Computed values

With PBEsol (partly with r²SCAN force constants) + T-matrix, we obtain for Mg at an interstitial site in GaN (charge state +2) (remark: not checked against measurements; the defect's scattering is probably a little low; a charged defect's resonance can depend on the cell's size) a lowest-lying phonon scattering resonance frequency, phase-shift derived, sharp or broad of 3.8 THz.
With PBEsol (partly with r²SCAN force constants) + T-matrix, we obtain for a substitutional Re impurity in Ge (charge state -1) (remark: not checked against measurements; the host's gap nearly or wholly closes in this functional) a lowest-lying phonon scattering resonance frequency, phase-shift derived, sharp or broad of 1.9 THz.
With HSE06 (partly with r²SCAN force constants) + T-matrix, we obtain for Ca on In's site in bixbyite In2O3 in Ia-3 (C2-symmetric In site, charge -1) (remark: not checked against measurements; the defect's scattering is probably a little low; a charged defect's resonance can depend on the cell's size) a lowest-lying phonon scattering resonance frequency, phase-shift derived, sharp or broad of 4.8 THz.
Calculations on a Ce dopant on a Ga site in ZnInGaO4 in R3m, rhombohedral (ordered host, defect in charge state +1) with PBEsol (partly with r²SCAN force constants) + T-matrix (remark: not checked against measurements; the defect's scattering is probably a little low; a charged defect's resonance can depend on the cell's size; the real, disordered material conducts heat much less well) yield a lowest-lying phonon scattering resonance frequency, phase-shift derived, sharp or broad of 2.3 THz.
With HSE06 (partly with r²SCAN force constants) + T-matrix, we obtain for a Pt dopant on a Ga site in GaAs (charge state -1) (remark: not checked against measurements; the defect's scattering is probably a little low; a charged defect's resonance can depend on the cell's size; rough, as its electronic state depends on the k-points; the force constants are rough) a lowest-lying phonon scattering resonance frequency, phase-shift derived, sharp or broad of 1.2 THz.
Calculations on Cu at an interstitial site in GaP (charge state +1) with PBEsol (partly with r²SCAN force constants) + T-matrix (remark: not checked against measurements; the defect's scattering is probably a little low; a charged defect's resonance can depend on the cell's size) yield a lowest-lying phonon scattering resonance frequency, phase-shift derived, sharp or broad of 1.9 THz.
Calculations on interstitial Al in 4H-SiC in P63mc (4H polytype, charge +3) with HSE06 (partly with r²SCAN force constants) + T-matrix (remark: not checked against measurements; the defect's scattering is probably a little low; a charged defect's resonance can depend on the cell's size) yield a lowest-lying phonon scattering resonance frequency, phase-shift derived, sharp or broad of 8.8 THz.
With r²SCAN + T-matrix, we obtain for a Ga dopant on a Zr site in baddeleyite (ZrO2) (charge state -1) (remark: not checked against measurements; the defect's scattering is probably a little low; a charged defect's resonance can depend on the cell's size; the host's anharmonic force constants fit less well than usual) a lowest-lying phonon scattering resonance frequency, phase-shift derived, sharp or broad of 6.6 THz.